Calculated properties

crystal; symmetry; theory; mean Pt-site bond distance (CN = 8) [angstrom]
PtCu6Al7; P2/m, monoclinic; DFT (r2SCAN); 2.618
Ru4Pt2NiAl7; C2/m, monoclinic; DFT (PBEsol); 2.606